Simulation summary

PBEsol on HSE06 geometries gives an O vacancy (charge +1; spin moment 1 μB; 4.8 Å into the amorphous HfO2 from the SiO2/HfO2 interface nearest the channel's upper face; nearest its centre are Hf at 2.0 Å, Hf at 2.2 Å and O at 2.3 Å) in a stack of HfO2/SiO2/(110) Si heterostructure (remark: atoms' shifts narrowly missed their lab check; one small model of the interface) a Hf 4f ΔBE due to the defect (initial state, single atom, r = 3.4 Å from the defect centre) of 0.05 eV, an O 1s ΔBE due to the defect (initial state, single atom, r = 3.4 Å from the defect centre) of -0.56 eV, an O 1s ΔBE due to the defect (initial state, single atom, r = 3.5 Å from the defect centre) of 0.26 eV and an O 1s ΔBE due to the defect (initial state, single atom, r = 3.7 Å from the defect centre) of -0.34 eV.

PBEsol predicts that the band of the symmetric Si-Cl stretch of Cl bonded to Si (mixed with the skeletal bend at Si bonded to Cl, two O and Si; one mode per cell) at the reacting site after the step O-H* + O-Si(SiCl3)Cl2* → (O)2Si(SiCl3)Cl* + HCl (earlier: Si2Cl6 binds at O-H and loses Cl as HCl; SiCl3 = trichlorosilyl) on a-InGaZnO4 with 6.9 surface OH sites per nm² (in-plane cell area of 1.2 nm²) (remark: not checked against measurements; one small patch, and a learned potential made the glass; another conformer than in r2SCAN+rVV10; a dipole slope is far from the other methods'; the product may have lower forms; less sure, as it couples to atoms that were held; rough, from few k-points) has an IIR per cell (in-plane, x + y) of 58 km/mol.

RPBE on rescaled r²SCAN geometries predicts that diffusion of interstitial nitrogen in AlTa2C (P6_3/mmc, hexagonal) (remark: not checked against measurements) has an activation barrier for 3D migration neglecting zero-point vibrational energy of 6.00 eV and an Em for 3D diffusion (incl. r2SCAN ZPE) of 5.99 eV.

HSE06-D3(BJ)//r²SCAN+rVV10 with a ωB97M-V cluster correction predicts that the etch step F(g) → F (on its neighbour Si), with the surface's Si-Si parted (the first reaction of F• near the Si-Si back bond of (*Si)2(*SiH)SiF) on (2×1) Si(100) with H on every dimer atom, one each (surface area of 1.18 nm² per cell) (remark: not checked against measurements; its electronic state is in doubt) has a reaction energy ΔEr from the isolated reactants to the product of -3.23 eV.

r2SCAN gives an O atom (bonded to 3 In; 1.51 Å from the defect) at interstitial H (charge +1; as a hydroxyl; nearest metals In at 2.6 Å, In at 2.6 Å, Zn at 2.7 Å, In at 2.8 Å and In at 3.3 Å) in amorphous In-Ga-Zn oxide (In:Ga:Zn = 10:1:1) (remark: such values missed their lab check; a learned potential made the glass) a ¹⁷O C_Q of -3.42 MHz and a η (EFG) of 0.83.

DD-RSH-CAM predicts that iridium replacing yttrium (IrY) in YAG (yttrium aluminium garnet) (Ia-3d, cubic) has a lowest stable defect charge state of -2 e.

r²SCAN-D4/SMD//B3LYP-D4 gives the attack of aqueous H2SO4 that severs the Zn–O bond of Zn(OH)(H2O)2–OZn(OH)(H2O)2 (a molecular model of indium, gallium, zinc or tin oxides such as IGZO or ITO) (1 M pre-complexed etchant, +3 explicit H2O, new metal-ligand bond forms first) (remark: this method missed its lab check; the change with temperature is unreliable; the metal has fewer neighbors than in many solids, so may react far more easily than its film; the metal may hold too few waters; ωB97M-V's barriers on metals are below measured ones; forms with a further bridge, which can be much lower, were left out) a log10(k_Eyring/s⁻¹) per bond at 80 °C with 1 mol/L pre-associated etchant of 8.7 and a log10(k_Eyring/s⁻¹) per bond at 160 °C with 1 mol/L pre-associated etchant of 9.1.

ωB97M-V//ωB97X-D3(BJ) predicts that the gas-phase ion-pair formation e⁻ + Bi(NMe2)3 → Bi(NMe2)2⁻ + NMe2⁺ (rearranged) + e⁻ (remark: not checked against measurements) has an Eth (thermochemical, 0 K) of 6.33 eV.

G0W0@ωB97X-D3(BJ)//ωB97X-D3(BJ) predicts that gaseous YCl3(NCMe) (name: (acetonitrile)trichloroyttrium) (remark: not checked against measurements) has an electron binding energy of occupied level 7, numbered downward from the highest with degenerate levels taken together of 17.9 eV, an electron binding energy of occupied level 8, numbered downward from the highest with degenerate levels taken together of 19.3 eV, an electron binding energy of occupied level 9, numbered downward from the highest with degenerate levels taken together of 23.3 eV, an electron binding energy of occupied level 10, numbered downward from the highest with degenerate levels taken together of 26.9 eV, an electron binding energy of occupied level 11, numbered downward from the highest with degenerate levels taken together of 31.0 eV and an electron binding energy of occupied level 12, numbered downward from the highest with degenerate levels taken together of 33.0 eV.

r²SCAN on HSE06 geometries predicts that a defect pair of carbon replacing oxygen and zirconium replacing hafnium (CO–ZrHf) in monoclinic hafnium(IV) oxide (P2_1/c, monoclinic) (charge +3, spin 1/2, on the O site with 3 Hf at a mean 2.08 Å, about C1 symmetry, nucleus: Zr with 6 O at 2.01 to 2.22 Å and 1 C at 2.63 Å, part of the defect, 2.63 Å from the atom with the most spin) (remark: the isotropic part is numerically unsure by about 3 MHz; the isotropic part lacks core polarization; in a test radical the isotropic part was over 25% off the all-electron value) has a ⁹¹Zr isotropic hyperfine coupling constant of 3.83 MHz.

HSE06 gives Li on Ga's site next to interstitial F in wurtzite GaN (P63mc) (charge -2, spin 1/2, about Cs symmetry, nucleus: F with 1 Li at 1.76 Å, part of the defect, 2.18 Å from the atom with the most spin) (remark: in a test radical the isotropic part was over 25% off the all-electron value) a smallest-magnitude ¹⁹F HFC tensor principal component of 123 MHz, a middle-magnitude ¹⁹F HFC tensor principal component of 126 MHz, a principal fluorine-19 hyperfine coupling of greatest magnitude of 622 MHz and a core-polarisation correction to a_iso(¹⁹F) of -112 MHz.

DD-r²SCAN gives Mg on Zr's site next to Ti on Zr's site in monoclinic ZrO2 (P21/c) (in its lowest form at each charge) (remark: the pair may not be bound; the supercell may bias an open shell's anisotropy; not checked against measurements) a linear strain dependence of the formation energy under in-plane biaxial tension on (001), defect charge -3, Fermi level pinned at the valence band edge of -53 meV/% and a dE^f/dε under [100] uniaxial tension, charge state -3, EF = EV of -127 meV/%.

PBEsol predicts that the band of the Si-O stretch of O bonded to Mo and Si (mixed with the symmetric Mo-O stretch of O bonded to Mo and Si; the higher in wavenumber of 2 such; one mode per cell) at the reacting site before the step O-H* + (O)2MoCl3* → (O)3MoCl2* + HCl (earlier: MoCl5 binds at O-H and loses Cl as HCl, then the grafted group loses Cl as HCl to another O-H) on a-SiO2 with 4.1 surface OH sites per nm² (in-plane cell area of 1.5 nm²) (remark: such values missed their lab check in r2SCAN+rVV10; one small patch, and a learned potential made the glass) has a harmonic frequency ω of 939 1/cm.

RPBE//r²SCAN+rVV10 predicts that the etch step (*Ge)(*GeH)2Ge• + CHF3(g) → (*Ge)(*GeH)2GeF + CHF2(g) (the dangling bond taking F from CHF3) on H/Ge(110) at a coverage of one H on every top-layer Ge atom (simulation cell of 1.36 nm²) (remark: r2SCAN+rVV10 missed its lab check on barriers; semilocal DFT tends to lower or remove radicals' barriers) has a ΔE‡ relative to the adsorbed reactants of 1.31 eV, an E(TS) − E(separated reactants) of 1.39 eV, a reverse activation energy relative to the adsorbed products of 0.69 eV and an overall energy barrier (largest increase from any state to a subsequent one, including desorption) of 1.39 eV.

r2SCAN predicts that an O atom (of a hydroxyl; neighbours Zn at 1.92 Å (which has 4 O), Zn at 2.02 Å (4 O), In at 2.34 Å (6 O); H at 1.031 Å; 1.03 Å from the defect) at interstitial H (charge +1; as a hydroxyl; nearest metals Zn at 2.3 Å, Zn at 2.4 Å, Zn at 2.5 Å, In at 2.6 Å and Zn at 2.7 Å) in amorphous InZnO_x (In/Zn = 1/2) (remark: such values missed their lab check; a learned potential made the glass; includes a lasting rearrangement of the glass) has a ¹⁷O C_Q of -2.27 MHz and a η (EFG) of 0.62.

transition-state theory with Eckart tunneling on PW6B95-D3(BJ)//ωB97X-D3(BJ) gives SiH3CH3 + H2 → SiH4 + CH4 (gas-phase protonolysis) (remark: the same calculation in ωB97M-V missed its lab check on rates) a log10 k at 100 °C (high-pressure limit, k in cm³ molecule⁻¹ s⁻¹) of -52.7, a log10 k at 200 °C (high-pressure limit, k in cm³ molecule⁻¹ s⁻¹) of -44.5, a log10 k at 300 °C (high-pressure limit, k in cm³ molecule⁻¹ s⁻¹) of -38.8 and a log10 k at 400 °C (high-pressure limit, k in cm³ molecule⁻¹ s⁻¹) of -34.8.